First-principles data

Within r2SCAN, interstitial oxygen near the interfaces of SiO2 on the polar basal faces of 4H-SiC (4.6 Å into the 4H-SiC from interface 1, the Si face, (0001), of 4H-SiC against SiO2, bonded to 1 C + 1 Si at charge 0, bonded to 3 Si at charge -2) (remark: one site in one model; a charge may be bound only by the small cell; the same calculation in HSE06 missed its lab check) is found to have a Hubbard U of the defect level, U_eff, with q = -1 as the middle charge state of -1.05 eV.
interstitial H near the Si3N4/GaN interfaces on both polar faces (4.9 Å into the GaN from interface 2, the N face, (000-1), of GaN against Si3N4, bonded to 1 N at charge +1, bonded to 3 Ga at charge -1) was studied in r2SCAN (remark: one site in one model; the same calculation in HSE06 missed its lab check), where its Hubbard U of the defect level, U_eff, with q = 0 as the middle charge state equals -2.24 eV.
Within r2SCAN, interstitial O in amorphous In-Ga-O with an In/Ga atomic ratio of 1/1 (at a site where it rests at charge 0 as a peroxide ion, with O bonded to Ga at 1.91 Å, In at 2.38 Å, and O bonded to In at 2.12 Å, In at 2.13 Å) (remark: a learned potential made the glass; not checked against measurements, and a related check on crystals missed; a single hole may be bound too weakly; one site in one model) is found to have an effective U of the defect of -0.29 eV.
Within DD-PBE0, interstitial oxygen in amorphous indium gallium zinc oxide (In:Ga:Zn = 3:2:1) (at a site where it rests at charge 0 as a peroxide ion, with O bonded to Ga at 1.88 Å, In at 2.26 Å, and O bonded to In at 2.10 Å, In at 2.24 Å) (remark: a learned potential made the glass; not checked against measurements, and a related check on crystals missed; a single hole may be bound too weakly; one site in one model) is found to have an effective U of the defect of -1.44 eV.
interstitial O in amorphous Ga-Zn-O with an Ga/Zn atomic ratio of 1/2 (at a site where it rests at charge 0 as a peroxide ion, with O bonded to Ga at 1.86 Å, Zn at 2.09 Å, and O bonded to Zn at 1.91 Å, Zn at 2.12 Å) was studied in DD-PBE0 (remark: a learned potential made the glass; not checked against measurements, and a related check on crystals missed; a single hole may be bound too weakly; one site in one model; includes a lasting rearrangement of the glass; a lower form of another sort isn't counted), where its effective U of the defect equals -0.70 eV.
Within HISS, interstitial O in the near-interface region of the Al2O3/GaN(0001) system (2.2 Å into the GaN from interface 1, the Ga face, (0001), of GaN against Al2O3, bonded to 4 Ga at charge +2, bonded to 3 Ga at charge -2) (remark: one site in one model; includes a wider rearrangement of the stack; the defect moves or rebonds away from this site; its depth differs with its charge; the same calculation in HSE06 missed its lab check) is found to have a Hubbard U of the defect level, U_eff, with q = +1 as the middle charge state of 0.86 eV and a Hubbard U of the defect level, U_eff, with q = 0 as the middle charge state of 1.60 eV.
Within HSE06, interstitial H near the interface of SiO2 on relaxed Si0.25Ge0.75(001) (5.7 Å into the amorphous SiO2 from interface 2, bonded to 1 O at charge +1, bonded to 1 Si at charge -1) (remark: one site in one model; its depth differs with its charge; this method missed its lab check) is found to have a Hubbard U of the defect level, U_eff, with q = 0 as the middle charge state of -1.31 eV.
Within r2SCAN, an As vacancy near the interface of Al2O3 on As-terminated GaAs(001) (0.7 Å into the GaAs from interface 1, the upper As-terminated (001) face of GaAs against Al2O3, at a site bonded to 2 Al + 2 Ga) (remark: one site in one model; includes a wider rearrangement of the stack; the defect moves or rebonds away from this site; the carrier is trapped on other atoms nearby; the same calculation in HSE06 missed its lab check) is found to have a Hubbard U of the defect level, U_eff, with q = -1 as the middle charge state of 1.12 eV and a Hubbard U of the defect level, U_eff, with q = -2 as the middle charge state of -0.50 eV.
an interstitial O atom near the interface of a SiO2 layer on Si(110) (1.7 Å into the Si from interface 1, bonded to 2 Si at charge 0, bonded to 2 Si at charge -2) was studied in HISS (remark: one site in one model; its rebonding leaves an atom further out short of a bond; the defect moves or rebonds away from this site; its depth differs with its charge; the same calculation in HSE06 missed its lab check), where its Hubbard U of the defect level, U_eff, with q = -1 as the middle charge state equals -3.10 eV.
Ga vacancy near the pseudomorphic Al0.25Ga0.75N/GaN(0001) interface (1.0 Å into the GaN from interface 1, the Ga face, (0001), of GaN against Al0.25Ga0.75N, at a site bonded to 4 N) was studied in HSE06 (remark: one site in one model; this method missed its lab check), where its Hubbard U of the defect level, U_eff, with q = -1 as the middle charge state equals 0.43 eV and its Hubbard U of the defect level, U_eff, with q = -2 as the middle charge state equals 0.40 eV.
Within r2SCAN, N interstitial near the amorphous Al2O3/amorphous InGa3Zn2O8 interface (0.7 Å into the amorphous InGa3Zn2O8 from interface 2, bonded to 1 In + 2 O at charge +3, bonded to 1 Ga + 1 O + 2 Zn at charge -1) (remark: one site in one model; includes a wider rearrangement of the stack; the same calculation in HSE06 missed its lab check) is found to have a Hubbard U of the defect level, U_eff, with q = +1 as the middle charge state of 0.14 eV and a Hubbard U of the defect level, U_eff, with q = 0 as the middle charge state of 0.81 eV.
an interstitial H atom near the interface of an Al2O3 layer on Si(001) (1.0 Å into the amorphous Al2O3 from interface 2, the lower (001) face of Si against Al2O3, bonded to 1 O at charge +1, bonded to 1 Si at charge -1) was studied in HSE06 (remark: one site in one model; its rebonding leaves an atom further out short of a bond; its depth differs with its charge; this method missed its lab check), where its Hubbard U of the defect level, U_eff, with q = 0 as the middle charge state equals -2.55 eV.